Simulation summary

r2SCAN+rVV10 run on lanthanum iridium iodide (LaIrI) (P-3m1, No. 164) finished: mean atoms-in-molecules (AIM) basin volume for La = 22.1 Å³, mean atoms-in-molecules (AIM) basin volume for Ir = 24.1 Å³, mean atoms-in-molecules (AIM) basin volume for I = 48.9 Å³
r2SCAN run on Sr-Ga-Sn compound Sr2Ga2Sn3 (Cmcm, No. 63) finished: mean atoms-in-molecules (AIM) basin volume for Sr = 21.2 Å³, mean atoms-in-molecules (AIM) basin volume for Ga = 23.7 Å³, mean atoms-in-molecules (AIM) basin volume for Sn = 36.7 Å³
r2SCAN run on Sr-Al compound SrAl (Pmmn, No. 59) finished: mean atoms-in-molecules (AIM) basin volume for Sr = 24.4 Å³, mean atoms-in-molecules (AIM) basin volume for Al = 36.3 Å³
r2SCAN run on Li4Br3Cl (Pmn21) finished: mean atoms-in-molecules (AIM) basin volume for Li = 3.8 Å³, mean atoms-in-molecules (AIM) basin volume for Br = 45.1 Å³, mean atoms-in-molecules (AIM) basin volume for Cl = 38.9 Å³
r2SCAN run on calcium nickel iridium germanide (Ca2NiIr4Ge3) (P-4m2, No. 115) finished: mean atoms-in-molecules (AIM) basin volume for Ca = 12.8 Å³, mean atoms-in-molecules (AIM) basin volume for Ni = 13.0 Å³, mean atoms-in-molecules (AIM) basin volume for Ir = 22.8 Å³, mean atoms-in-molecules (AIM) basin volume for Ge = 14.9 Å³
r2SCAN run on double perovskite Ca2TiSiO6 finished: mean atoms-in-molecules (AIM) basin volume for Ca = 11.2 Å³, mean atoms-in-molecules (AIM) basin volume for Ti = 6.5 Å³, mean atoms-in-molecules (AIM) basin volume for Si = 2.4 Å³, mean atoms-in-molecules (AIM) basin volume for O = 11.8 Å³
r2SCAN+U run on strontium copper ruthenium oxide (Sr2CuRuO6) (I4/m, No. 87) finished: mean atoms-in-molecules (AIM) basin volume for Sr = 15.6 Å³, mean atoms-in-molecules (AIM) basin volume for Cu = 8.6 Å³, mean atoms-in-molecules (AIM) basin volume for Ru = 9.2 Å³, mean atoms-in-molecules (AIM) basin volume for O = 12.1 Å³
r2SCAN+rVV10 run on thallium silver technetium bromide (TlAgTcBr6) (P312, No. 149) finished: mean atoms-in-molecules (AIM) basin volume for Tl = 32.0 Å³, mean atoms-in-molecules (AIM) basin volume for Ag = 20.3 Å³, mean atoms-in-molecules (AIM) basin volume for Tc = 14.0 Å³, mean atoms-in-molecules (AIM) basin volume for Br = 35.8 Å³
r2SCAN run on La-Mg-Zn-Ga compound La4MgZn2Ga (R-3m, No. 166) finished: mean atoms-in-molecules (AIM) basin volume for La = 27.1 Å³, mean atoms-in-molecules (AIM) basin volume for Mg = 22.1 Å³, mean atoms-in-molecules (AIM) basin volume for Zn = 30.1 Å³, mean atoms-in-molecules (AIM) basin volume for Ga = 31.5 Å³
r2SCAN+rVV10 run on strontium tin selenide (SrSn3Se4) (Cmmm, No. 65) finished: mean atoms-in-molecules (AIM) basin volume for Sr = 19.0 Å³, mean atoms-in-molecules (AIM) basin volume for Sn = 24.2 Å³, mean atoms-in-molecules (AIM) basin volume for Se = 33.1 Å³
r2SCAN+rVV10 run on FrP (P212121) finished: mean atoms-in-molecules (AIM) basin volume for Fr = 42.1 Å³, mean atoms-in-molecules (AIM) basin volume for P = 30.4 Å³
r2SCAN+U run on gold vanadium oxide (AuV2O6) (C2/c, No. 15) finished: mean atoms-in-molecules (AIM) basin volume for Au = 20.6 Å³, mean atoms-in-molecules (AIM) basin volume for V = 7.5 Å³, mean atoms-in-molecules (AIM) basin volume for O = 15.2 Å³
r2SCAN run on lanthanum aluminum silicide (La2AlSi2) (Pbam, No. 55) finished: mean atoms-in-molecules (AIM) basin volume for La = 23.6 Å³, mean atoms-in-molecules (AIM) basin volume for Al = 24.5 Å³, mean atoms-in-molecules (AIM) basin volume for Si = 24.6 Å³
r2SCAN run on Zr3Zn3O (Fd-3m) finished: mean atoms-in-molecules (AIM) basin volume for Zr = 16.2 Å³, mean atoms-in-molecules (AIM) basin volume for Zn = 17.1 Å³, mean atoms-in-molecules (AIM) basin volume for O = 10.3 Å³
r2SCAN+rVV10 run on TlAuZrTe3 (P21/m) finished: mean atoms-in-molecules (AIM) basin volume for Tl = 30.1 Å³, mean atoms-in-molecules (AIM) basin volume for Au = 23.5 Å³, mean atoms-in-molecules (AIM) basin volume for Zr = 14.8 Å³, mean atoms-in-molecules (AIM) basin volume for Te = 36.0 Å³
r2SCAN+rVV10 run on IrTeSe (P3m1, No. 156) finished: mean atoms-in-molecules (AIM) basin volume for Ir = 18.9 Å³, mean atoms-in-molecules (AIM) basin volume for Te = 25.1 Å³, mean atoms-in-molecules (AIM) basin volume for Se = 22.0 Å³
r2SCAN+rVV10 run on Na3CdSbSe4 (P2_1/c, No. 14) finished: mean atoms-in-molecules (AIM) basin volume for Na = 9.8 Å³, mean atoms-in-molecules (AIM) basin volume for Cd = 21.3 Å³, mean atoms-in-molecules (AIM) basin volume for Sb = 26.8 Å³, mean atoms-in-molecules (AIM) basin volume for Se = 38.3 Å³
r2SCAN run on SrPd4P2 (Cmmm) finished: mean atoms-in-molecules (AIM) basin volume for Sr = 16.2 Å³, mean atoms-in-molecules (AIM) basin volume for Pd = 17.2 Å³, mean atoms-in-molecules (AIM) basin volume for P = 16.4 Å³
r2SCAN run on Ca2MgPtAl3Ge2 (Amm2, No. 38) finished: mean atoms-in-molecules (AIM) basin volume for Ca = 13.1 Å³, mean atoms-in-molecules (AIM) basin volume for Mg = 6.5 Å³, mean atoms-in-molecules (AIM) basin volume for Pt = 39.1 Å³, mean atoms-in-molecules (AIM) basin volume for Al = 11.0 Å³, mean atoms-in-molecules (AIM) basin volume for Ge = 34.2 Å³
r2SCAN+rVV10 run on barium strontium lead iodide (BaSr2PbI8) (P2/m, No. 10) finished: mean atoms-in-molecules (AIM) basin volume for Ba = 29.6 Å³, mean atoms-in-molecules (AIM) basin volume for Sr = 20.8 Å³, mean atoms-in-molecules (AIM) basin volume for Pb = 27.0 Å³, mean atoms-in-molecules (AIM) basin volume for I = 56.9 Å³
r2SCAN+U run on magnesium zinc iron oxide (Mg6ZnFeO8) (Cmmm, No. 65) finished: mean atoms-in-molecules (AIM) basin volume for Mg = 4.5 Å³, mean atoms-in-molecules (AIM) basin volume for Zn = 8.3 Å³, mean atoms-in-molecules (AIM) basin volume for Fe = 8.9 Å³, mean atoms-in-molecules (AIM) basin volume for O = 13.4 Å³
r2SCAN run on silver gold antimonide (Ag6Au5Sb) (C2/m, No. 12) finished: mean atoms-in-molecules (AIM) basin volume for Ag = 16.7 Å³, mean atoms-in-molecules (AIM) basin volume for Au = 19.2 Å³, mean atoms-in-molecules (AIM) basin volume for Sb = 19.8 Å³
r2SCAN run on B2 PuRu finished: mean atoms-in-molecules (AIM) basin volume for Pu = 19.0 Å³, mean atoms-in-molecules (AIM) basin volume for Ru = 20.2 Å³
r2SCAN+rVV10 run on rubidium protactinium uranium telluride (Rb2Pa2UTe6) (C2/m, No. 12) finished: mean atoms-in-molecules (AIM) basin volume for Rb = 30.5 Å³, mean atoms-in-molecules (AIM) basin volume for Pa = 24.0 Å³, mean atoms-in-molecules (AIM) basin volume for U = 24.3 Å³, mean atoms-in-molecules (AIM) basin volume for Te = 48.8 Å³
r2SCAN run on CaCuAg (P21/c) finished: mean atoms-in-molecules (AIM) basin volume for Ca = 14.6 Å³, mean atoms-in-molecules (AIM) basin volume for Cu = 20.7 Å³, mean atoms-in-molecules (AIM) basin volume for Ag = 26.3 Å³
r2SCAN run on cobalt aluminum selenide (Co4AlSe8) (F-43m, No. 216) finished: mean atoms-in-molecules (AIM) basin volume for Co = 10.4 Å³, mean atoms-in-molecules (AIM) basin volume for Al = 6.8 Å³, mean atoms-in-molecules (AIM) basin volume for Se = 25.7 Å³
r2SCAN run on Pd6PtAl (P4/mmm) finished: mean atoms-in-molecules (AIM) basin volume for Pd = 15.7 Å³, mean atoms-in-molecules (AIM) basin volume for Pt = 16.9 Å³, mean atoms-in-molecules (AIM) basin volume for Al = 7.1 Å³
r2SCAN+rVV10 run on C16H12N2O (P21) finished: mean atoms-in-molecules (AIM) basin volume for C = 9.6 Å³, mean atoms-in-molecules (AIM) basin volume for H = 6.3 Å³, mean atoms-in-molecules (AIM) basin volume for O = 18.1 Å³, mean atoms-in-molecules (AIM) basin volume for N = 12.2 Å³
r2SCAN run on vanadium iron silicide (VFeSi) (Amm2, No. 38) finished: mean atoms-in-molecules (AIM) basin volume for V = 10.0 Å³, mean atoms-in-molecules (AIM) basin volume for Fe = 12.1 Å³, mean atoms-in-molecules (AIM) basin volume for Si = 14.6 Å³
r2SCAN run on platinum indium fluoride (PtInF6) (P-1, No. 2) finished: mean atoms-in-molecules (AIM) basin volume for Pt = 14.6 Å³, mean atoms-in-molecules (AIM) basin volume for In = 11.3 Å³, mean atoms-in-molecules (AIM) basin volume for F = 14.2 Å³
r2SCAN run on Th-Ni compound Th7Ni3 (P6_3mc, No. 186) finished: mean atoms-in-molecules (AIM) basin volume for Th = 28.0 Å³, mean atoms-in-molecules (AIM) basin volume for Ni = 21.1 Å³
r2SCAN+rVV10 run on C11H7Cl3N2O (P-1) finished: mean atoms-in-molecules (AIM) basin volume for C = 9.2 Å³, mean atoms-in-molecules (AIM) basin volume for H = 5.3 Å³, mean atoms-in-molecules (AIM) basin volume for O = 16.5 Å³, mean atoms-in-molecules (AIM) basin volume for N = 17.7 Å³, mean atoms-in-molecules (AIM) basin volume for Cl = 29.5 Å³